First-principles data

We ran SevenNet-0 (machine-learned potential) on HfSe8Zr3 in P-4m2 and found that its volume is 24 Å³/atom.
We ran r²SCAN on Ti2IrPdSi4 in Pm (-1.5% biaxial strain in the (001) plane) and found that its volume is 14 Å³/atom.
We ran PBE on GeIrNiSi in P4mm and found that its volume is 14 Å³/atom.
We ran PBE+D3(BJ) on AlB2N3 in P3m1 and found that its volume is 10 Å³/atom.